{"formula": "all-amorphous Hf₀.₅Zr₀.₅O₂-on-SiO₂ stack", "case": "Zr atom (bonded to 5 O at 1.94 to 2.25 Å and 1 Si at 2.88 Å; 2.0 Å from the defect's centre; 1.2 Å into the amorphous Hf0.5Zr0.5O2 from the interface) at an O vacancy (charge 0; 0.3 Å into the amorphous Hf0.5Zr0.5O2 from the interface) in a stack", "xc": "PBEsol ΔSCF on HSE06 geometries", "remark": "atoms' shifts narrowly missed their lab check; one small model of the interface", "Zr 3d chemical shift relative to the same atom in the absence of the defect [eV]": -0.25, "initial-state component of the Zr 3d CLS vs. the same atom in the defect-free cell [eV]": 0.01, "final-state contribution to the Zr 3d core-level shift relative to the same atom without the defect [eV]": -0.26}